{"compound": "AuNi2Zr2", "space_group": "P4/mbm, No. 127", "system": "Ti_Zr center, 1/12 substitution", "method": "r2SCAN meta-GGA", "electronic DOS in a window of about ±0.4 eV centered on the Fermi energy [states/eV per atom]": 0.671}
{"compound": "AuInPd4(1 0 0) surface", "space_group": "C2/m, No. 12", "system": "t_film = 12.6 Å", "method": "r2SCAN+SOC", "calculated bandgap energy [eV]": 0.00}
{"compound": "CdPb2S5Sn2", "space_group": "C2/m, No. 12", "system": "neutral S_i center, 30-atom cell, μi = μi(pure element)", "method": "HSE06 hybrid DFT", "remark": "doubtful: the reference from which the result counts may be unsound", "ΔEf [eV]": 0.78}
{"compound": "Ni12Sb3Ti", "space_group": "P4/mmm, No. 123", "method": "r2SCAN meta-GGA", "lattice parameter a [angstrom]": 3.671, "c [angstrom]": 14.57}